Q: What does r2SCAN on r2SCAN+rVV10 geometries give for Nb-doped HfS2 (P3̅m1), 2.08% Nb_Hf, 3.1×10²⁰ cm⁻³ (bulk layered crystal, periodic array of neutral dopants, at the undoped r2SCAN+rVV10 lattice, site symmetry 2/m, no spin-orbit coupling) (remark: not checked against measurements; another form is close in energy, and other methods may prefer it)?
A: The computed mean E − E_VBM of the lowest majority-spin Nb d level in the gap is 0.79 eV, the computed bottom of the lowest majority-spin Nb d level in the gap (above the valence band edge) is 0.69 eV, the computed top of the lowest majority-spin niobium d state in the gap, referenced to the valence band top is 0.83 eV, the filling of the lowest majority-spin Nb d level in the gap is 100 % and the share on Nb of the lowest majority-spin Nb d level in the gap is 60 %.